- Ba$_{16}$CuZn$_3$Ga$_4$N$_{16}$ (Pmmm, No. 47), (011) surface plane: r2SCAN+rVV10 E$_{surf}$ 0.73 J m⁻²